crystal, space group, functional, result
ScPtIn5, P4/mmm, r²SCAN, Sc 3d partial density of states at the Fermi level per eV per Sc atom 0.75; Pt 5d partial density of states at the Fermi level per eV per Pt atom 0.21; In 5s partial density of states at the Fermi level per eV per In atom 0.095; In 5p partial density of states at the Fermi level per eV per In atom 0.23
Li4Cr3Sn5O16, Cm, r²SCAN+U, Cr 3d partial density of states at the Fermi level per eV per Cr atom 0.074; Sn 5s partial density of states at the Fermi level per eV per Sn atom 0.025; Sn 5p partial density of states at the Fermi level per eV per Sn atom 0.004; O 2p partial density of states at the Fermi level per eV per O atom 0.009
MgIn2Bi2, Cm, r²SCAN+rVV10, In 5s partial density of states at the Fermi level per eV per In atom 0.12; In 5p partial density of states at the Fermi level per eV per In atom 0.11; Bi 6s partial density of states at the Fermi level per eV per Bi atom 0.023; Bi 6p partial density of states at the Fermi level per eV per Bi atom 0.28
Zn2Ga8Sn, Cmmm, r²SCAN, Zn 3d partial density of states at the Fermi level per eV per Zn atom 0.015; Ga 4s partial density of states at the Fermi level per eV per Ga atom 0.080; Ga 4p partial density of states at the Fermi level per eV per Ga atom 0.32; Sn 5s partial density of states at the Fermi level per eV per Sn atom 0.15; Sn 5p partial density of states at the Fermi level per eV per Sn atom 0.33
BaYPd2Al4, Amm2, r²SCAN, Ba 5d partial density of states at the Fermi level per eV per Ba atom 0.68; Y 4d partial density of states at the Fermi level per eV per Y atom 1.04; Pd 4d partial density of states at the Fermi level per eV per Pd atom 0.14; Al 3p partial density of states at the Fermi level per eV per Al atom 0.47
YMgRu, P-62m, r²SCAN, Y 4d partial density of states at the Fermi level per eV per Y atom 0.47; Ru 4d partial density of states at the Fermi level per eV per Ru atom 0.77
MgRu5Al6, Immm, r²SCAN, Ru 4d partial density of states at the Fermi level per eV per Ru atom 0.34; Al 3p partial density of states at the Fermi level per eV per Al atom 0.11
LaY2Cu6, P6/mmm, r²SCAN, La 5d partial density of states at the Fermi level per eV per La atom 1.14; La 4f partial density of states at the Fermi level per eV per La atom 0.15; Y 4d partial density of states at the Fermi level per eV per Y atom 1.03; Cu 3d partial density of states at the Fermi level per eV per Cu atom 0.079